First-principles data

Compound & Space group & System & Functional & Remark & Surface energy [J/m²] & measured \\
\hline
Cd$_5$S$_2$SeTe$_2$(11$\bar{2}$0) & R3m & 6.5 Å thin film & GGA-PBE & doubtful: it includes the strain energy of another functional's geometry & 0.24 & - \\
CdZnPF(11$\bar{2}$0) & P$\bar{6}$m2 & 8.1 Å thin film & PET-MAD-S 1.6 (machine-learned potential) & - & 0.33 & - \\
theta-aluminum oxide(100) & C2/m & 5.7 Å thin film & PBE+D3(BJ) & doubtful: it includes the strain energy of another functional's geometry & 0.86 & Al2O3 (phase not stated): mean surface energy 0.905 J/m² (polycrystal) \\
beta-silicon nitride(0001) & P6$_3$/m & 5.8 Å thin film & PET-OMAD-S (machine-learned potential) & - & 2.75 & Si3N4 (phase not stated): mean surface energy 1.8 J/m² (powder, clean, not oxidised) \\
orthorhombic Ag$_3$Sn(100) & - & 11.9 Å thin film & GGA-PBE & doubtful: it includes the strain energy of another functional's geometry & 0.49 & - \\
aluminium phosphate(001) & P2$_1$ & 9.0 Å thin film & WC & doubtful: it includes the strain energy of another functional's geometry & 0.90 & - \\
Rb$_2$BrI(110) & P4/mmm & 17.7 Å thin film & SevenNet-l3i5 (machine-learned potential) & - & 0.05 & - \\
SrCa$_4$S$_5$(11$\bar{2}$0) & R$\bar{3}$m & 8.1 Å thin film & r²SCAN & doubtful: it includes the strain energy of another functional's geometry & 0.99 & - \\